With PBEsol on HSE06 geometries, we obtain for a Ga dangling bond (backed by three N) with Si in place of the Ga (charge 0; 0.6 Å into the GaN from the interface at the Ga face (0001) of GaN; nearest its centre are Si at 0.0 Å, N at 1.9 Å and N at 1.9 Å) in a stack of GaN with SiO2 films on its polar faces (remark: atoms' shifts narrowly missed their lab check; one small model of the interface) an initial-state Ga 2p binding-energy shift caused by the defect (one atom 3.2 Å from the defect's centre, the lower in value of 2 sorts there) of 0.08 eV, an initial-state Ga 2p binding-energy shift caused by the defect (one atom 3.2 Å from the defect's centre, the higher in value of 2 sorts there) of 0.14 eV, an initial-state Ga 2p binding-energy shift caused by the defect (one atom 3.3 Å from the defect's centre) of 0.04 eV, an initial-state Ga 2p binding-energy shift caused by the defect (one atom 3.4 Å from the defect's centre) of 0.11 eV, an initial-state O 1s binding-energy shift caused by the defect (one atom 3.4 Å from the defect's centre) of 0.03 eV and an initial-state O 1s binding-energy shift caused by the defect (one atom 3.5 Å from the defect's centre) of 0.00 eV.
Calculations on an N vacancy (charge -1; 3.4 Å into the amorphous Si3N4 from the interface at the Ga face (0001) of GaN; nearest its centre are Si at 1.3 Å, Si at 1.7 Å and Si at 1.8 Å) in a stack of GaN with Si3N4 films on its polar faces with PBEsol on HSE06 geometries (remark: atoms' shifts narrowly missed their lab check; one small model of the interface) yield an initial-state N 1s binding-energy shift caused by the defect (one atom 2.8 Å from the defect's centre, the higher in value of 2 sorts there) of -0.25 eV, an initial-state N 1s binding-energy shift caused by the defect (one atom 2.9 Å from the defect's centre) of -0.64 eV, an initial-state N 1s binding-energy shift caused by the defect (one atom 3.1 Å from the defect's centre) of -0.34 eV, an initial-state Si 2p binding-energy shift caused by the defect (one atom 3.2 Å from the defect's centre) of -0.33 eV, an initial-state N 1s binding-energy shift caused by the defect (one atom 3.3 Å from the defect's centre) of -0.73 eV and an initial-state Si 2p binding-energy shift caused by the defect (one atom 3.5 Å from the defect's centre, the lower in value of 2 sorts there) of -0.56 eV.
With rev-vdW-DF2, we obtain for an ordered monolayer of the amine C8H19N (R-NH2 → RNH2*, R = octyl) on clean h-La2O3(0001) surface (molecular coverage 4.99 nm⁻², 2 per periodic cell) (remark: this kind of calculation missed its lab check; such changes were mostly too negative) a change in work function on coating (the step in the vacuum level, with no band bending) of -1.42 eV.
With r2SCAN+rVV10 on rescaled r2SCAN geometries, we obtain for B trapped at a vacancy of Co in CoSi (P213) (B next to 3 Co and 4 Si, including the vacancy's formation, B taken from α-rhombohedral B, removed Co referred to the pure element) (remark: not checked against measurements) a solution energy (without zero-point energy) of 3.82 eV.
With RPBE, we obtain for Mo2C (Pbcn) (ζ-Fe2N-type structure, axes a < c < b, in shear on (010) along [100], other stresses relaxed) (remark: not checked against measurements; in r2SCAN an instability sets in before the peak) an engineering shear strain at the peak stress of 24.5 %.
With RPBE//rev-vdW-DF2, we obtain for the reaction RhCp(CO)2* → RhCp(CO)* + CO* on Rh(100) (remark: this method puts whole depositions too far uphill; an adsorbate's ring lies on the surface, and has nearly left its metal; a ligand is bound by another atom than usual) a reaction energy (each species adsorbed separately) of -0.35 eV.
With RPBE ΔSCF on r2SCAN+rVV10 geometries, we obtain for a surface Ru atom (bonded to H, 6 Al and 4 Ru, and to C and Pt of the adsorbate; 0.3 Å above the adsorbate-free surface's top heavy atom) beside intact adsorbed Pt(MeCp)Me3 on bare (110) face of RuAl (surface coverage 1.00 nm⁻²) (remark: its lab check passed, but had no case like this; partly dissociated, with a bond stretched by over 18%; its calibration, in a metal, may not carry over; at best metastable, as a reacted form is lower) a core-level Ru 3d5/2 binding energy (from the Fermi level, calibrated to one measured line) of 279.04 eV.
Calculations on a gallium-for-vanadium substitution in N1 V2 (P-31m) with r²SCAN (remark: not checked against measurements) yield a solution energy (against bulk Ga and bulk V) of 2.75 eV.
Calculations on SiH2Cl2/NbSi2(10-12) (Si termination, N(CH3)2 precoverage 3.9 nm⁻²) (cell cross-section 1.53 nm^2) with rev-vdW-DF2 (remark: a rough estimate, and no saddle; the path's top lies elsewhere) yield an energy to press the molecule through the layer, relative to the gas of 0.24 eV.
With PBE0-D3(BJ) on r2SCAN+rVV10 geometries, we obtain for the reaction Si-O + HF → Si-F + H-O of one molecule with one Si-O bond in CaMgSi2O6 (amorphous) (representative scissile bond of 1.65 Å, attacked Si center 4-fold coordinated by O, departing O 2-fold by Si with a bond angle of 121°) (remark: barely checked against measurements; a learned potential made the glass; other bonds change too; probably about 0.2 eV too low, to judge by coupled cluster on molecules; the search is unsure in glasses with a metal; includes the molecule's move from another atom, where it may react more easily) an activation barrier (from the molecule's lowest state beside the bond) of 1.77 eV.
Calculations on phosphorus interstitial migration in Ni1 Si1 (Pnma) (at the energy minimum P displaces one Si atom and sits on its lattice site) with r2SCAN+rVV10 on rescaled r2SCAN geometries (remark: not checked against measurements; the lowest interstitial has a host atom off its site, which may take a high barrier to reach; in the undisturbed crystal it would dissolve less, bind to vacancies much more strongly and perhaps move faster; reaching this path from the most stable site may cost more) yield a migration barrier for diffusion along [010] (without zero-point energy) of 1.62 eV and a migration barrier for diffusion along [010] (with zero-point energy from r2SCAN) of 1.61 eV.
With r2SCAN+rVV10, we obtain for anatase TiO2:In,F (1 In replacing Ti, 1 F replacing O, 16-formula-unit cell) (most stable arrangement identified, unstressed, Pmm2 (No. 25), ideal anatase frame with a ≤ b) (remark: not checked against measurements; includes local shifts around the defects) a mean polar displacement of Ti along a of 0.000 Å, a mean polar displacement of Ti along b of 0.000 Å and a mean polar displacement of Ti along c of 0.017 Å.
Calculations on a Ge_2Si≡Ge• centre near the interface of SiO2 on relaxed Si0.25Ge0.75(001) (0.5 Å into the Si0.25Ge0.75 from interface 2, total charge 0, reaction: Ge• + HCl → Ge-Cl + H) with r2SCAN + transition-state theory with a kT/h prefactor (remark: one path at one site in one model; a route with other bond changes is lower; not checked against measurements) yield a log10 of the zero-point-corrected forward rate per second (at 125 °C) of -0.3 and a log10 of the zero-point-corrected forward rate per second (at 400 °C) of 5.3.
Calculations on gaseous SnH3Cl (name: chlorotrihydridotin) with binary-encounter-Bethe (BEB) theory on G0W0 levels//ωB97X-D3(BJ) (remark: not checked against measurements) yield a total electron-impact ionization cross section at 12 eV of 0.146 Å², a total electron-impact ionization cross section at 15 eV of 1.50 Å², a total electron-impact ionization cross section at 20 eV of 3.88 Å², a total electron-impact ionization cross section at 30 eV of 6.83 Å², a total electron-impact ionization cross section at 50 eV of 8.67 Å² and a total electron-impact ionization cross section at 70 eV of 8.74 Å².
With HSE, we obtain for a sulfur–vacancy defect pair (S_N–V_Al) in Al1 N1 (lowest-energy structure taken separately for each charge) (remark: not checked against measurements) a change in formation energy at a hydrostatic volume change of -1.5% (charge -2, Fermi level at the valence band top) of 228 meV, a change in formation energy at a hydrostatic volume change of +1.5% (charge -2, Fermi level at the valence band top) of -239 meV, a change in formation energy at -2% biaxial strain in the (001) plane (charge -2, Fermi level at the valence band top) of 852 meV, a change in formation energy at +2% biaxial strain in the (001) plane (charge -2, Fermi level at the valence band top) of -978 meV, a change in formation energy at -1% strain under uniaxial stress along [100] in the most favourable orientation (charge -2, Fermi level at the valence band top) of 159 meV and a change in formation energy at +1% strain under uniaxial stress along [100] in the most favourable orientation (charge -2, Fermi level at the valence band top) of -190 meV.
With PBEsol on HSE06 geometries, we obtain for a chlorine–magnesium defect pair (Cl_O–Mg_Al) in corundum (Al2O3) (charge +1, spin 1/2, about C1 symmetry, nucleus: Cl with 3 Al at 2.13 to 2.26 Å and 1 Mg at 2.32 Å, part of the defect, 2.75 Å from the atom with the most spin) (remark: this charge is never the stable one; the isotropic part lacks core polarization; in a test radical the isotropic part was over 25% off the all-electron value) an isotropic ³⁵Cl hyperfine coupling a of -0.46 MHz and an axial ³⁵Cl hyperfine coupling b (A∥ = a + 2b) of 2.21 MHz.